First-principles data

[GGA-PBEsol] hexagonal BaBr2(10-10) surface, 7.3 Å slab: electron affinity = 2.6 eV
[BEEF-vdW] orthorhombic Cu2SiSeTe2(010) surface (Cmc2_1), 10.5 Å slab: electron affinity = 4.8 eV
[MS0] rhombohedral HgGaSbTe(11-20) surface (R3m), 11.1 Å slab: electron affinity = 4.2 eV
[HISS] rhombohedral YAgAl4Ge2(11-20) surface (R-3m), 6.3 Å slab (remark: doubtful): electron affinity = 3.9 eV
[vdW-DF3-opt2] rhombohedral In3Ga2P4Sb(11-20) surface (R3m), 4.1 Å slab: electron affinity = 3.9 eV
[HSE06] Sb2Te3, substitutional S impurity at the Te site (3-fold site) in a sheet, 1/36 substitution (remark: doubtful): electron affinity = 4.3 eV
[r²SCAN] monoclinic Ag2Ga2SSe3(100) surface (C2), 16.3 Å slab: electron affinity = 4.8 eV
[HISS] tetragonal SrB2C2(100) surface (I4/mcm), 10.8 Å slab: electron affinity = 2.9 eV